* Sc4IrAg3 (R-3m), neutral Ag vacancy (next to 3 Ag, 3 Ir and 8 Sc), 32-atom cell: MGGAC density of states within about 0.4 eV of the Fermi level 0.723 states/eV per atom
* ScPt4Al3(11-20) surface (R-3m), 4.3 Å film: HSE12s (remark: doubtful) density of states within about 0.2 eV of the Fermi level 0.438 states/eV per atom
* Ag8Au2Sn2Bi3Sb (Fmm2): PBEsol density of states within about 0.4 eV of the Fermi level 0.348 states/eV per atom
* Ba3LaO4(010) surface (C2/m), 3.8 Å film: HSE06 density of states within about 0.2 eV of the Fermi level 0.345 states/eV per atom
* HfIrAl2 (Cmcm), (010) surface, 19.1 Å film: r2SCAN mean distance to the nearest neighbour 2.551 Å, distance between the film's outermost nuclei 17.03 Å, shortest distance between two atoms 2.480 Å
* ScPtNiSn (F-43m), (110) surface, 6.8 Å film: SOGGA (remark: doubtful: it includes the strain energy of another functional's geometry) surface energy 1.4 J/m2
* stannite-type Cu2ZnSnSe4, substitutional Rh impurity at the Sn site (Rh_{Sn}), 1 in 4: r2SCAN substitution energy 1.4 eV
* Rb2CoSe2 (Ibam), neutral Co self-interstitial (Co_{i}), 30-atom cell: r²SCAN+rVV10 (remark: not the ground state) net spin moment of the cell 19 μB, largest spin moment on one atom 2.443 μB
* Ca4AuSnN2(110) surface (Amm2), 7.1 Å film: r2SCAN work function 3.4 eV
* KNaMg2P2 (P4mm), neutral P vacancy (site 2 of 2), 24-atom cell: PBEsol+D3(BJ) calculated widest gap near the Fermi level 0.652 eV, calculated gap between filled and empty levels 0.000 eV
* Zn3Mo2O9 (P21/m), substitutional Pt impurity at the Zn site (Pt_{Zn}) (site 2 of 3), 1 in 6: r2SCAN lattice constant a 7.899 Å, lattice constant b 6.949 Å, lattice constant c 8.848 Å, mean distance from the doped site to its 5 nearest neighbours 2.185 Å, change in volume per atom 2.018 %
* V2MoRu (P4/mmm), neutral vanadium-on-Ru antisite defect, 32-atom cell, from the pure elements: HSE06 (remark: doubtful: it includes the strain energy of another functional's geometry) formation energy 0.7 eV
* Sr2SbBr (R-3m), (11-20) surface, 11.9 Å film: HSE12 ionization potential 4.1 eV
* Ti4Ta2C5(110) surface (C2/m), 4.4 Å film: PBEsol calculated band gap 0.0 eV
* YScInN3 (C2), substitutional Cd impurity at the In site (Cd_{In}) (site 1 of 2), 1 in 6: HSE06 (remark: doubtful: it includes the strain energy of another functional's geometry) substitution energy 2.1 eV
* Ca2PtGe2 (C2/m), Pb substituting for Ge (4-fold site), 1 in 12: r2SCAN density of states within about 0.4 eV of the Fermi level 0.393 states/eV per atom